First-principles data

Formula & Symmetry & Case & Functional & ⟨σ$_∥$⟩ (tension positive) [GPa] \\
\hline
Nb3SnC & Cmcm & +2% biaxial strain in the (100) plane & DFT-r2SCAN & 3.454 \\
Cu1 P4 Pd3 Sr2 & P-4m2, no. 115 & +3% biaxial strain in the (001) plane, other dimensions held & DFT-r2SCAN & 5.695 \\
Cu3 Ni2 & Immm, no. 71 & +1% biaxial strain in the (100) plane & HISS & 1.256 \\
WCo4Rh4 & Cm & +2% biaxial strain in the (100) plane & SevenNet-0 (machine-learned potential) & 7.023 \\
Ag1 Au6 Pt1 & I4/mmm, no. 139 & +1.5% biaxial strain in the (110) plane & DFT-r2SCAN & 1.514 \\
Ca2 O4 Sn1 & Pbam, no. 55 & +3% biaxial strain in the (100) plane, other dimensions held & DFT-PBEsol & 8.004 \\
Sb4 Sc2 Zn1 & P-4m2, no. 115 & +1.6% biaxial strain in the (001) plane & DFT-PBEsol & 1.533 \\
Ag2 Au1 Cu5 In6 Sn2 & Fmm2, no. 42 & +1.2% biaxial strain in the (010) plane & DFT-PBEsol & 1.119 \\
wolframite-type GaTaO$_4$ & - & +3% biaxial strain in the (001) plane, other dimensions held & DFT-PBEsol & 12.55 \\
ordered Sn$_3$Te$_{0.5}$Se$_{0.5}$ & Pmm2, no. 25 & +0.8% biaxial strain in the (010) plane & DFT-PBEsol & 1.103 \\
Bi1 Li1 O6 Sc2 & R3, no. 146 & -2.25% biaxial strain in the (0001) plane, other dimensions held & DFT-r2SCAN & -8.069 \\
Al1 Ba2 Zn1 & Imm2, no. 44 & -2.25% biaxial strain in the (100) plane, other dimensions held & optB88-vdW & -1.653 \\
Ga1 Ni1 Pt1 Rh1 & F-43m, no. 216 & +2.25% biaxial strain in the (110) plane, other dimensions held & DFT-r2SCAN & 8.626 \\
ordered Sn$_{0.25}$Si$_{0.75}$O$_2$ & C2, no. 5 & +3% biaxial strain in the (001) plane & rigid-ion Morse (force field) & 0.755 \\
Ag1 Cu2 In5 & Cm, no. 8 & -2.4% biaxial strain in the (001) plane & HSE12 & -1.985 \\
Ba3 Ir1 O6 & C2/m, no. 12 & +2.4% biaxial strain in the (010) plane, other dimensions held & DFT-HSE06 & 4.490 \\
Mn2 Rh3 Sb1 & P-3m1, no. 164 & +3% biaxial strain in the (0001) plane, other dimensions held & DFT-PBEsol & 11.47 \\
hexagonal perovskite BaNiO₃ & - & (0001) biaxial strain, ε∥ = +2%, ε⊥ = 0 & DFT-PBEsol & 4.194 \\
ordered Sn$_{0.1875}$Ge$_{0.75}$Si$_{0.0625}$ & R3m, no. 160 & -1.6% biaxial strain in the (0001) plane & DFT-r2SCAN & -2.575 \\
Ga2 In2 Se1 Te3 & R3m, no. 160 & -3.6% biaxial strain in the (0001) plane & DFT-PBEsol & -2.828 \\
LaNd2SnO & P4/mmm & +1% biaxial strain in the (001) plane & DFT-PBEsol & 1.488 \\
Ga2 Mg3 Pd4 & P-3m1, no. 164 & +2.4% biaxial strain in the (0001) plane, other dimensions held & DFT-PBEsol & 5.980 \\
B2 CoFe & Pm-3m & +4.5% biaxial strain in the (110) plane & DFT-r2SCAN & 15.03 \\
Ti3VO8 & C222 & -0.75% biaxial strain in the (100) plane & DFT-r2SCAN & -1.744 \\
LaSeF & P63/mmc & +2% biaxial strain in the (0001) plane & r2SCAN+D3(BJ) & 3.941 \\
HgPb3Se2Te2 & Cmmm & -2.4% biaxial strain in the (010) plane & vdW-DF2 & -2.578 \\
CdI2-type VTe$_2$ & - & +3% biaxial strain in the (0001) plane, other dimensions held & rev-vdW-DF2 & 1.915 \\
La4Pt2Pd2As3P & C2 & +2% biaxial strain in the (001) plane & DFT-r2SCAN & 4.459 \\
Co2 Ge1 Mn1 & Fm-3m, no. 225 & +1.5% biaxial strain in the (001) plane & DFT-r2SCAN & 4.151 \\
Fe1 Pt2 Zn1 & P4/mmm, no. 123 & +2.4% biaxial strain in the (001) plane, other dimensions held & DFT (LDA) & 10.84 \\
TiMo2TaSi4 & Pmm2 & +2.4% biaxial strain in the (100) plane, other dimensions held & DFT-r2SCAN & 9.308 \\
Hf2 S2 Se8 Sn3 & P3m1, no. 156 & +4.5% biaxial strain in the (0001) plane, other dimensions held & rev-vdW-DF2 & 5.039 \\